compound & case & theory & remark & result \\
\hline
Re adatom on a free-standing 1T-PtSe$_2$ monolayer with a nearest-neighbour Se divacancy across the layer, one vacancy in the top and one in the bottom face & as adsorbed & r2SCAN+rVV10 & this method missed its lab check & distance from the sheet's mid-plane 1.25 Å \\
Pt adatom on freestanding pristine 1H-WSe$_2$ monolayer, biaxially stretched by 4% & as adsorbed & r2SCAN+rVV10 & this method missed its lab check & distance from the sheet's mid-plane 2.68 Å \\
one Se atom on free-standing graphene with a divacancy whose 4 rim atoms each carry one H & TS geometry for crossing the membrane & r2SCAN+rVV10 & - & distance from the midplane of the sheet 0.07 Å; QTAIM charge of Se 0.31 e; magnetic moment in the PAW sphere of Se 0.00 Bohr magnetons; minimum Se(guest)–C(sheet) distance 1.99 Å; largest sheet-atom displacement 1.22 Å; E$_{def}$(sheet) 4.88 eV \\
single hafnium atom on free-standing monolayer 1H-MoS$_2$ with O in place of both S atoms of one column & as adsorbed & r2SCAN+rVV10 & this method missed its lab check; the atom pulls one of the sheet's from its place & distance from the sheet's mid-plane 2.24 Å \\
Si/graphene (single atom, free-standing sheet, C₆-ring vacancy with its 6 edge atoms replaced by O) & TS geometry for crossing the membrane & r2SCAN+rVV10 & bonds of the sheet break open & distance from the midplane of the sheet 0.01 Å; QTAIM charge of Si 1.04 e; magnetic moment in the PAW sphere of Si 0.21 Bohr magnetons; minimum Si(guest)–O(sheet) distance 1.71 Å; largest sheet-atom displacement 0.50 Å; E$_{def}$(sheet) 2.79 eV \\
Cd adatom on a free-standing 1T-PtS$_2$ monolayer with a nearest-neighbour S divacancy across the layer, one vacancy in the top and one in the bottom face & as adsorbed & r2SCAN+rVV10 & this method missed its lab check & distance from the sheet's mid-plane 1.76 Å \\
single Cd atom on free-standing ML 1H-MoSe$_2$ with one empty Se column & saddle-point geometry for through-sheet diffusion & r2SCAN+rVV10 & - & distance from the sheet's mid-plane 0.00 Å; QTAIM charge of Cd 0.04 e; Hirshfeld moment on Cd 0.04 Bohr magnetons; N↑ − N↓ 0.0 Bohr magnetons; shortest Cd–Mo interatomic distance 2.61 Å; sheet distortion energy (E$_{dist}$) 3.79 eV \\
one O atom on free-standing graphene with a four-atom hole (one C and its three neighbours) whose 6 rim atoms each carry one H & at the transition state for passing through & r2SCAN+rVV10 & - & distance from the midplane of the sheet 0.88 Å; QTAIM charge of O -0.81 e; magnetic moment in the PAW sphere of O 0.00 Bohr magnetons; minimum O(guest)–C(sheet) distance 1.50 Å; largest sheet-atom displacement 0.36 Å; E$_{def}$(sheet) 2.18 eV \\
one Ne atom on free-standing pristine monolayer 1H-MoTe2 & in its well within the opening & r2SCAN+rVV10 & - & distance from the midplane of the sheet 0.00 Å; QTAIM charge of Ne -0.15 e; minimum Ne(guest)–Mo(sheet) distance 2.26 Å; enlargement of the opening, measured as the mean in-plane movement of the guest's nearest neighbours away from it 0.27 Å; largest sheet-atom displacement 0.28 Å; total m$_{spin}$ 0.00 Bohr magnetons \\
single niobium atom on free-standing monolayer 1H-MoS$_2$ with O in place of both S atoms of one column & saddle-point geometry for through-sheet diffusion & r2SCAN+rVV10 & - & distance from the sheet's mid-plane 0.84 Å; QTAIM charge of Nb 1.68 e; Hirshfeld moment on Nb 0.16 Bohr magnetons; N↑ − N↓ 1 Bohr magnetons; shortest Nb–O interatomic distance 1.94 Å; shortest Nb–S interatomic distance 2.46 Å \\